Calculated properties

ωB97M-V//r2SCAN+rVV10 run on H:Si0.5Ge0.5(100)-2×1 (two H per dimer, one on each atom), reaction Si-H* + ZrCp(NMe2)3 → Si-Zr(C5H5)(NMe2)2* + HNMe2 (ligand exchange on a hydrogen-ended surface), slab model with a 1.22 nm² lateral cell (remark: not checked against measurements; a lower path may exist; one random arrangement of the alloy) finished: Ea from the adsorbed state = 0.74 eV, transition-state energy relative to the separated reactants = -0.05 eV, reverse activation energy from the adsorbed products = 0.87 eV, overall activation energy, largest rise from any state to a later one, with desorption included = 0.74 eV
DD-PBE0 on HSE06 geometries run on monoclinic zirconia (P21/c), Be_Zr, charge -1, spin 1/2, about C1 symmetry, nucleus: Zr with 7 O at 2.03 to 2.29 Å, 4.25 Å from the atom with the most spin (remark: this charge is never the stable one; the isotropic part lacks core polarization) finished: ⁹¹Zr anisotropic hyperfine coupling constant b (A∥ = a + 2b) = -5.67 MHz
HSE06 on r2SCAN geometries run on amorphous indium gallium oxide with an atomic In:Ga ratio of 3:1, In atom (bonded to 6 O at 2.12 to 2.28 Å), pristine structure from quench run 5 (remark: such values missed their lab check, which had only other elements; a learned potential made the glass) finished: QCC C_Q for In-115 = 118 MHz
r2SCAN run on Al1 N1 Ti2 (P63/mmc), niobium diffusing interstitially finished: transition-state niobium magnetic moment = 0 μB, defect relaxation volume in the saddle-point configuration = 15.9 Å³, d_min(Nb-Al) at the TS = 2.49 angstrom, d_min(Nb-Ti) at the TS = 2.50 angstrom
RPBE on rescaled r2SCAN geometries run on copper (Fm-3m), substitutional Ag-S pair (both on Cu sites), supercell of 108 sites, pair 2.79 Å apart on sites 2.53 Å apart, no host atom adjacent to both (remark: the same calculation in r2SCAN missed its lab check on indium's pairs in Cu and Ag) finished: binding energy of the complex (positive if association is favoured) = 0.050 eV
r2SCAN+rVV10 run on MgF2(110), ligand transfer F* + AlCl3 → Cl* + AlFCl2, which hands Cl to a top Mg atom (originally bonded to 5 F), periodic surface cell, 1.58 nm² in area (remark: this method missed its lab check on barriers; no saddle was found; the ligand ends on another atom) finished: Ea from the adsorbed state = 2.58 eV
LAK on r2SCAN geometries run on amorphous In-Ga oxide (In:Ga = 1:5), Ga atom (bonded to 5 O; 2.39 Å from the defect) at interstitial H (charge +1; as a hydroxyl; nearest metals Ga at 2.4 Å, Ga at 2.5 Å, Ga at 2.9 Å, In at 3.0 Å and Ga at 3.1 Å) (remark: such values missed their lab check; a learned potential made the glass; includes a lasting rearrangement of the glass) finished: ⁷¹Ga quadrupolar coupling constant C_Q = -21.3 MHz
HSE06 run on an O vacancy near the interface of Al2O3/SiO2 on Si(001), 1.4 Å into the amorphous SiO2 from interface 4, the lower (001) face of Si against SiO2, at a site bonded to 2 Si (remark: one site in one model; one charge is only metastable; this method missed its lab check) finished: (0/-1) charge transition level above the Si VBM = 1.51 eV, energy from the 0/-1 defect level up to the conduction band minimum of silicon = -0.39 eV, trap energy ET − EV for the 0/-1 transition, with respect to the a-Al2O3 valence band = 4.68 eV, CTL (0/-1) depth below the a-Al2O3 CBM = 0.76 eV, trap energy ET − EV for the 0/-1 transition, with respect to the a-SiO2 valence band = 5.17 eV, CTL (0/-1) depth below the a-SiO2 CBM = 2.30 eV
HSE06 run on wurtzite GaN (P63mc), Mn on Ga's site next to Zn on Ga's site, charge -1, spin 2, about Cs symmetry, nucleus: Zn with 4 N at 2.02 to 2.09 Å, part of the defect, 3.11 Å from the atom with the most spin (remark: the isotropic part lacks core polarization) finished: ⁶⁷Zn HFC tensor eigenvalue of least magnitude = 2.23 MHz, zinc-67 hyperfine interaction along the principal axis of intermediate coupling strength = 2.52 MHz, zinc-67 hyperfine interaction along the principal axis of strongest coupling = 2.70 MHz
PBEsol on rescaled r2SCAN geometries run on niobium (Im-3m), free-standing (110) nanofilm (thickness 1.17 nm), 5 atomic layers thick, top surface covered by an ordered oxygen overlayer at 6.4 atoms nm⁻² finished: Fermi-level DOS normalized per conductor atom = 1.31 states/(eV atom)
optB88-vdW//rev-vdW-DF2 run on transfer of one hydrogen atom from Si2H6* to the surface, leaving SiH3SiH2*, on NiSi(111) (Ni/Si-terminated, 1.7 preadsorbed CH2CHCH2/nm²), slab area 1.16 × 10⁻¹⁴ cm² per cell (remark: the same calculation in rev-vdW-DF2 missed its lab check on clean surfaces' barriers; it binds differently on the clean surface; the clean surface's value is doubtful) finished: transition-state destabilization relative to the clean surface, both energies referenced to the gas (positive = less stable) = 0.02 eV
LAK on r2SCAN geometries run on amorphous 1:3:6 indium-gallium-zinc oxide, O atom (bonded to 5 Zn; 2.90 Å from the defect) at an O vacancy (charge 0; the missing O was bonded to 1 Ga and 3 Zn; nearest metals Zn at 1.5 Å, Ga at 1.6 Å, Zn at 2.0 Å, Zn at 2.7 Å and Zn at 3.5 Å) (remark: such values missed their lab check; a learned potential made the glass) finished: nuclear quadrupole coupling constant C_Q of ¹⁷O = 3.66 MHz
r2SCAN-D4//ωB97X-D3(BJ) run on gas-phase dissociative electron attachment e⁻ + Zr(GeH3)(NMe2)3 → Zr(NMe2)3 + GeH3⁻ (remark: not checked against measurements) finished: reaction threshold energy from thermochemistry at 0 K = 1.21 eV
harmonic transition-state theory on optB88-vdW//rev-vdW-DF2 run on the reaction HCOOH* → COOH* + H* on Rh(111) precovered with 1.3 (Cp) per nm², 1.57 nm² cell (remark: the same calculation in rev-vdW-DF2 missed its lab check on clean surfaces' barriers; any barrier to entering the layer is left out) finished: base-10 logarithm of the reaction probability per incident gas molecule at 300 °C, if not blocked by the layer = -0.6
r2SCAN with HSE06 band edges run on cubic boron arsenide, Au_i, Δμi = 0 for all elements, relative to the elemental phases (remark: a lower state may be missing; not checked against measurements) finished: ΔHf (EF = E_VBM + Eg/2) = 7.45 eV, most stable charge state with the Fermi level at midgap = 1 e
rev-vdW-DF2 run on bare WC(0001), ending in W, ordered monolayer of the carboxylic acid C19H38O2 (R-COOH → RCOO* + ½ H2, R = octadecyl), 3.9 molecules/nm², 2 per cell (remark: not checked against measurements) finished: work function of the bare surface = 5.18 eV